DFT results

compound; space group; system; method; remark; result
Rh; Fm-3m; Cr solute–vacancy exchange jump into a neighboring Rh site, 2.69 Å hop along (0, 0.5, 0.5) in fractional coordinates; r2SCAN; not checked against measurements; energy barrier 1.25 eV
fragmentation of gaseous SiHFCl2⁺ to SiFCl2⁺ and a neutral H atom; -; -; ωB97M-V//ωB97X-D3(BJ); not checked against measurements; dissociation energy at 0 K 0.54 eV
Cu substituting for Si at the (110) twin boundary in MnP-type NiSi; -; one solute atom per 0.68 nm²; r2SCAN; not checked against measurements; segregation energy from a substitutional site in bulk NiSi (negative if bound) (most stable site) -0.66 eV
Pd adatom on a free-standing 1T-SnS2 monolayer containing a single top-layer S vacancy; -; landing site for approach from below; r2SCAN+rVV10; -; "Bader charge of Pd 0.10 e; Hirshfeld moment of Pd 0.00 μB; net spin moment 0 μB; shortest Pd-S distance 2.29 Å; shortest Pd-Sn distance 2.58 Å"
gaseous Si(NMe2)(OEt); -; name: (dimethylamido)(ethoxo)silicon; ωB97X-D3(BJ); -; "Si-N distance 1.710 Å; Si-O distance 1.663 Å; N-Si-O angle 100 degrees"
am-HfO2 with 6.7 F per nm² of surface; -; reaction Hf* + F* + HNMe2(g) → Hf(NMe2)* + HF(g) at a top Hf atom (originally bonded to 5 F and 1 O), 1.19 nm^2 surface supercell; HSE06-D3(BJ)//r2SCAN+rVV10; "not checked against measurements; one patch of a glass that a learned potential made; the surface is metastable, as it has a lower form"; reaction energy of the ligand's uptake 0.65 eV
cubic BAs; F-43m; interstitial Si, charge +2, no free-carrier scattering; HSE06 (partly with r2SCAN force constants) + T-matrix and Boltzmann transport; "the same calculation in r2SCAN missed its lab check on dopants that give free carriers; from a small supercell, whose images affect the defect strongly"; "lattice thermal conductivity at 300 K (1e17 defects/cm³) 1560 W/(m K); lattice thermal conductivity at 300 K (1e18 defects/cm³) 1170 W/(m K); lattice thermal conductivity at 300 K (1e19 defects/cm³) 437 W/(m K); lattice thermal conductivity at 300 K (1e20 defects/cm³) 143 W/(m K); lattice thermal conductivity at 300 K (1e21 defects/cm³) 67.9 W/(m K)"
gaseous GaC12H25N2, the monomer of Ga2(C8H15N2)2(Et)4 (C8H15N2 has SMILES CCC(C)N=C1CCC[N-]1); -; from the crystal with space group P21/c, 2 formula units per primitive cell, hypothetical packing copied from the Al analogue; rev-vdW-DF2; -; "dipole moment 2.23 D; lowest harmonic wavenumber 38 cm-1"